Computed values

With DFT (r2SCAN), we obtain for Zn$_{2}$CaN$_{2}$(01$\bar{1}$1) surface (P$\bar{3}$m1) (remark: on (01−11), C next to Ca, H to N) a dissociative chemisorption energy of CH$_{4}$ with fragments on neighbouring sites at the r²SCAN level of 0.58 eV.